First-principles data

N on O's site in amorphous In-Ga-Zn oxide (In:Ga:Zn = 2:1:1), at an O site originally bonded to Ga at 1.79 Å, Zn at 1.93 Å, In at 2.08 Å by DD-PBE0 (remark: a learned potential made the glass; not checked against measurements, and a related check on crystals missed; one site in one model) => reaction energy ΔE for V_O (charge 0) + ½N₂ → filled site (charge -1) with EF at the conduction band minimum (negative if favourable) 0.63 eV, reaction energy ΔE for V_O (charge +2) + ½N₂ → filled site (charge -1) with EF at the conduction band minimum (negative if favourable) -0.40 eV
Al(CH₃)₃Cl* dissociation into Al(CH₃)₂Cl* and CH₃* on W(110) by harmonic transition-state theory on RPBE//rev-vdW-DF2 (remark: the barrier may be far too high, as the path may not begin at the reactant's lowest pose; the path may not begin at the reactant's pose) => log10 kb (s⁻¹ per site, unit coverages) at 300 °C -0.4
initially bare TiN(100), then modified (N replaced by 3 Cl: 2.8 per nm²), recoil ejection of Cl from the surface, kick along the outward normal to the Cl atom, which has 2 Cl-Ti bonds to the surface and is outermost, 0.71 nm² cell at 0 K, one trajectory after a recoil of 6.832 eV by r2SCAN molecular dynamics (remark: the fragment may still share charge with the slab where its flight was stopped) => ΔE_pot(t = 75.65 fs) 4.02 eV, ΔE_pot(t = 93.2 fs) 4.37 eV, ΔE_pot(t = 109.17 fs) 4.53 eV
the reaction RhF6(g) + 3 H2(g) → Rh(s) + 6 HF(g) by ωB97M-V with measured sublimation enthalpies (remark: this method missed its lab check) => enthalpy change of the reaction at 298 K -10.55 eV